Computed values

ε-W2C
functional: r2SCAN meta-GGA
occupation n_5d per W atom: 4.9
band center ε_5d − EF of occupied W states: -3.95 eV
occupation n_2p per C atom: 3.3
band center ε_2p − EF of occupied C states: -6.25 eV